NbNa$_{3}$S$_{2}$Se$_{2}$ in Fmm2, phosphorus replacing selenium (PSe), 1 in 8 by PBEsol → substitutional energy 2.6 eV
Nb$_{3}$Te$_{4}$ in P6$_{3}$/m, copper replacing niobium (CuNb), 1 in 12 by PBEsol → substitutional energy 1.4 eV
HfGeO$_{4}$ in P$\bar{4}$2$_{1}$m, antimony replacing germanium (SbGe), 1 in 4 by r2SCAN+D3(BJ)-ATM → substitutional energy 2.0 eV
Sc$_{6}$BSe$_{5}$ in C2/m, phosphorus replacing selenium (PSe) (site 3 of 3), 1 in 15 by r2SCAN+rVV10 → substitutional energy 0.4 eV
CuYMg in C2/m, tin replacing magnesium (SnMg), 1 in 12 by AM05 (remark: doubtful: it includes the strain energy of another functional's geometry) → substitutional energy -1.1 eV
GaIn$_{2}$Sc$_{3}$N$_{6}$ in P$\bar{3}$m1, phosphorus replacing nitrogen (PN) (next to 3 Ga and 3 In), 1 in 18 by PBEsol → substitutional energy 1.0 eV
ScPtGa in Pnma, Ta substituting for Sc, 1 in 8 by PBEsol → substitutional energy 1.8 eV
GaY$_{8}$Se$_{4}$S$_{3}$ in R$\bar{3}$m, chlorine replacing selenium (ClSe) (site 2 of 2), 1 in 8 by PBEsol → substitutional energy 0.8 eV
ordered In$_{0.25}$Ga$_{0.375}$Al$_{0.375}$P in Pm, silicon replacing aluminum (SiAl) (site 2 of 3), 1 in 6 by r2SCAN+rVV10 → substitutional energy 2.1 eV
Ir$_{3}$HfY$_{2}$ in P4/mmm, platinum replacing iridium (PtIr) (12-fold site), 1 in 27 by HSE06 → substitutional energy -0.7 eV
A15 SnMo$_{3}$, iridium replacing tin (IrSn), 1 in 8 by PET-OMat-S (machine-learned potential) → substitutional energy -1.2 eV
AlZn$_{2}$Pt$_{5}$ in Pbam, palladium replacing platinum (PdPt) (next to 1 Al, 7 Pt and 4 Zn), 1 in 20 by r2SCAN+SOC (remark: doubtful: it includes the strain energy of another functional's geometry) → substitutional energy -0.1 eV
Nb$_{2}$HfN$_{3}$ in P$\bar{6}$m2, hydrogen replacing nitrogen (HN) (site 1 of 3), 1 in 24 by PET-OMat-S (machine-learned potential) → substitutional energy 2.5 eV
stannite SnHgCu$_{2}$S$_{4}$, arsenic replacing tin (AsSn), 1 in 4 by r2SCAN+SOC → substitutional energy 1.7 eV
beta-Nb$_{2}$C in P$\bar{3}$1m, boron replacing carbon (BC) (site 2 of 2), 1 in 9 by HSE06 → substitutional energy 1.0 eV
W$_{3}$TaS$_{4}$Se$_{4}$ in Pmm2, arsenic replacing selenium (AsSe) (next to 3 W), 1 in 8 by MS1 (remark: doubtful: it includes the strain energy of another functional's geometry) → substitutional energy 1.6 eV
Nb$_{4}$BaO$_{6}$ in Cmmm, carbon replacing oxygen (CO) (4-fold site), 1 in 18 by PBEsol → substitutional energy 5.0 eV
BeZn5S3Se3 in Cm, Te substituting for S (site 2 of 3), 1 in 9 by PBEsol (remark: doubtful: it relaxed to a cell whose proportions differ from the given one's by over 8%) → substitutional energy 1.1 eV
ordered PbSe$_{0.375}$Te$_{0.625}$ in P2/m, antimony replacing tellurium (SbTe) (site 1 of 3), 1 in 10 by r2SCAN+rVV10 (remark: doubtful: it includes the strain energy of another functional's geometry) → substitutional energy 1.5 eV
Cs2PdS2 in Immm, P substituting for S, 1 in 14 by r2SCAN → substitutional energy 1.7 eV
Ag2S in Cmcm, Pt substituting for Ag (6-fold site), 1 in 16 by PBEsol → substitutional energy 0.6 eV
MoSTe in P6$_{3}$mc, phosphorus replacing sulfur (PS), 1 in 8 by LDA (remark: doubtful: it includes the strain energy of another functional's geometry) → substitutional energy 1.5 eV
SnS$_{2}$ in I4$_{1}$/amd, beryllium replacing tin (BeSn), 1 in 8 by WC (remark: doubtful: it includes the strain energy of another functional's geometry) → substitutional energy 1.4 eV
NiRhScY in F$\bar{4}$3m, niobium replacing scandium (NbSc), 1 in 8 by r2SCAN+SOC (remark: doubtful: it includes the strain energy of another functional's geometry) → substitutional energy 1.5 eV